ordered Hf0.5Ti1.5Al (P-3m1, #164), point defect Pb_Al, 1 out of 12 by r2SCAN -> substitution energy E_sub 0.75 eV
PdIr (Fddd, #70) by HSE06 -> average DOS within approximately ±0.4 eV of the Fermi level 0.775 states/eV per atom
Mn7As2P2 (Amm2, #38) by PET-OMat-S (machine-learned potential) -> polycrystalline shear wave velocity 2.935 km s⁻¹, Debye temperature from elastic constants 415.4 K
GaZnCuY3Mg3 (P3, #143), neutral point defect Y_i, 27-atom host supercell, chemical potentials taken from the elemental phases by r2SCAN -> defect formation energy 3.26 eV
(110)-oriented Rb3As2 surface (C2/c, #15), 12.6 Å slab by HSE06 -> computed band gap Eg 0.00 eV
(010)-oriented Cu6Ag surface (Immm, #71), 8.7 Å slab by vdW-DF3-opt1 (remark: doubtful: it includes the strain energy of another functional's geometry) -> surface formation energy 1.71 J/m2
GaNiPt (C2/m, #12) by MACE-MPA-0 (machine-learned potential) -> lowest optical-branch frequency at the BZ center (negative for an imaginary mode) 73.56 cm⁻¹
(110)-oriented SnY5S4 surface (I4/m, #87), 12.5 Å slab by WC -> average DOS within approximately ±0.2 eV of the Fermi level 0.419 states/eV per atom
(110)-oriented La2NSeF surface (C2/m, #12), 11.4 Å slab by PBEsol -> surface formation energy 0.88 J/m2
(110)-oriented Al4PdSi surface (I4_1/amd, #141), 6.3 Å slab by r2SCAN -> computed band gap Eg 0.00 eV
(010)-oriented Cd2MgSTe2 surface (Cm, #8), 6.6 Å slab by r²SCAN+D3(BJ)-ATM -> surface formation energy 0.45 J/m2
ZrLiSe2, (11-20)-oriented slab, film thickness ~11 Å by HSE06 -> average DOS within approximately ±0.2 eV of the Fermi level 0.234 states/eV per atom
CsCdBr2Cl (P4/mmm) by PBEsol -> cell volume per atom 31.2 Å³ per atom
ordered ScSe0.75S0.25 (Cmmm, #65), point defect B_Se (site 2 of 2), 1 out of 12 by HSE06 -> substitution energy E_sub 1.17 eV
(010)-oriented EuCl2 surface (Pnma, #62), 6.6 Å slab by PBEsol -> valence band maximum below the vacuum level 3.84 eV
Al2InAs2Sb (P3m1, #156), neutral point defect V_Sb (next to 4 In), 48-atom host supercell, chemical potentials taken from the elemental phases by SCAN+rVV10 (remark: doubtful: it includes the strain energy of another functional's geometry) -> defect formation energy 0.60 eV
ZnReF6 (R-3) by SevenNet-l3i5 (machine-learned potential) -> cell volume per atom 14.1 Å³ per atom
kotulskite (PdTe) (P6_3/mmc, #194) by SOGGA -> formation energy per atom -0.39 eV per atom; vs experiment: formation enthalpy = -37.7 kJ/mol (kotulskite, 298.15 K)
(001)-oriented AgPdO2 surface (P2/m, #10), 8.4 Å slab by PBEsol -> surface formation energy 0.96 J/m2
Sr2PdIn2Sn4 (I4/mmm), (101) surface, 22.7 Å film by HSE06 -> computed band gap Eg 0.00 eV
Zn8AgSc3 (P3m1, #156) by r²SCAN-L -> average DOS within approximately ±0.4 eV of the Fermi level 0.577 states/eV per atom
AlCoMn2 (P4mm, #99) by PBEsol (remark: doubtful) -> formation energy per atom -0.26 eV per atom
ZrLa2SrO6 (R3, #146) by HSE06 -> computed width of the largest electronic gap close to EF 5.673 eV, computed energy gap between occupied and unoccupied states 5.673 eV
Si4CSnGe2 (Cm, #8) by PBEsol -> cell volume per atom 19.3 Å³ per atom
Cu2NiLa (P6_3/mmc, #194) by PBEsol -> average DOS within approximately ±0.4 eV of the Fermi level 0.719 states/eV per atom
FeB4 (Pnnm, #58), point defect Al_B (6-fold site), 1 out of 32 by LDA -> average DOS within approximately ±0.4 eV of the Fermi level 0.365 states/eV per atom
Cu4Ni3Hf2 (C2/m, #12), point defect Sc_Hf, 1 out of 8 by HSE06 -> average DOS within approximately ±0.4 eV of the Fermi level 0.347 states/eV per atom
(11-20)-oriented InSbSe2 surface (R-3m, #166), 6.2 Å slab by r2SCAN -> work function Φ 3.92 eV
NbZrBaNaO6 (F-43m, #216), neutral point defect O_i, supercell of 30 atoms by HSE06 -> computed width of the largest electronic gap close to EF 2.461 eV, computed energy gap between occupied and unoccupied states 2.461 eV, total magnetic moment per cell 2 μB, largest atomic spin magnetic moment 1.289 μB
Nb2Ba4O9 (P6_3/m, #176) by evGW@r²SCAN -> computed width of the largest electronic gap close to EF 5.663 eV, computed energy gap between occupied and unoccupied states 5.663 eV
GaInBP3 (Cm, #8) by PET-OMAD-S+D3(BJ) (machine-learned potential) -> lowest optical-branch frequency at the BZ center (negative for an imaginary mode) 78.61 cm⁻¹
RuNb3Ta (Cm, #8) by HSE06 (remark: doubtful: it includes the strain energy of another functional's geometry) -> ΔE_mix vs. R-3m Nb4Ru and R-3m Ta4Ru 19.07 meV atom⁻¹